Calculated properties

zinc-blende InP [F-43m], Sc on In's site, charge 0, atom: P with 1 Sc at 2.55 Å and 3 In at 2.56 Å, 2.5 Å from the defect | r²SCAN | net Bader charge on P in the ground state: -1.05 e | Δq_Bader(P) relative to the pristine bulk: -0.23 e
zinc-blende GaP [F-43m], Sb-on-Ga substitution (Sb(Ga)), charge state 0 | r²SCAN | average net Bader charge of 4 phosphorus atoms at a distance of 2.6 Å from the defect centre: -0.80 e | average net Bader charge of 3 gallium atoms at a distance of 3.6 Å from the defect centre: 0.79 e | average net Bader charge of 6 gallium atoms at a distance of 4.0 Å from the defect centre: 0.80 e | average net Bader charge of 3 gallium atoms at a distance of 4.1 Å from the defect centre: 0.80 e